{"compound": "trigonal HfSiC2", "space_group": "P3m1", "system": "substitutional Al impurity at the Si site (site 1 of 2), site fraction 1/8", "method": "SevenNet-0+D3(BJ) (machine-learned potential)", "substitutional energy [eV]": 1.17}
{"compound": "(100) tetragonal Ga2AlPAs2 surface", "space_group": "I-4m2", "system": "5.9 Å thick film", "method": "r²SCAN", "EA [eV]": 4.97}